| Compound | Space group | Case | Theory | Remark | Result |
|---|---|---|---|---|---|
| NaTl | No. 227 | (001) facet, film thickness 9.6 Å | DFT (PBEsol) | doubtful | electronic DOS in a window of about ±0.2 eV centered on the Fermi energy 0.736 states/eV per atom |
| tetragonal MoO2 | - | (100) facet, film thickness 9.3 Å | DFT (PBE) | doubtful: the run may have ended in a false, metastable or unconverged electronic or spin state | electronic DOS in a window of about ±0.2 eV centered on the Fermi energy 0.791 states/eV per atom; spin polarization P close to the Fermi level 13.94 %; maximum local spin moment 1.101 μB |
| MoPt2-type VNi2 | - | (001) facet, film thickness 7.4 Å | DFT-LDA | - | electronic DOS in a window of about ±0.2 eV centered on the Fermi energy 1.389 states/eV per atom |
| MnFePdNi | No. 99 | - | DFT (PBEsol) | - | electronic DOS in a window of about ±0.2 eV centered on the Fermi energy 0.724 states/eV per atom; Fermi velocity averaged over the Fermi surface 3.485 10⁵ m/s; spin polarization P close to the Fermi level -46.16 %; maximum local spin moment 3.345 μB |
| LiAl | - | (110)-cut slab, roughly 11 Å in thickness, outermost Li sites occupied by Ag | DFT (PBEsol) | doubtful | electronic DOS in a window of about ±0.2 eV centered on the Fermi energy 0.229 states/eV per atom |
| RuNiAl3 | No. 107 | - | DFT (PBE) | - | electronic DOS in a window of about ±0.2 eV centered on the Fermi energy 0.310 states/eV per atom |
| NbRuCoAl | No. 99 | (110) facet, film thickness 4.3 Å | DFT (PBEsol) | doubtful | electronic DOS in a window of about ±0.2 eV centered on the Fermi energy 0.831 states/eV per atom |
| α-NiS | P63/mmc | (10-10) surface, 14.9 Å film | DFT (r2SCAN) | - | electronic DOS in a window of about ±0.2 eV centered on the Fermi energy 0.679 states/eV per atom |
| B2 NiAl | Pm-3m | (110) surface, 10.1 Å film | DFT (PBE) | - | electronic DOS in a window of about ±0.2 eV centered on the Fermi energy 0.487 states/eV per atom |
| PdPtSbI | No. 156 | (11-20) facet, film thickness 8.5 Å | DFT (PBE) | - | electronic DOS in a window of about ±0.2 eV centered on the Fermi energy 0.436 states/eV per atom |
| HfCoNiSi2 | No. 119 | (100) facet, film thickness 7.5 Å | WC | - | electronic DOS in a window of about ±0.2 eV centered on the Fermi energy 0.769 states/eV per atom |
| TiMoP2 | Imm2 | (010) surface, 9.8 Å film | DFT-LDA | doubtful: the average over energy may be far from the value at the Fermi level itself, and can even change the other way | electronic DOS in a window of about ±0.2 eV centered on the Fermi energy 0.527 states/eV per atom |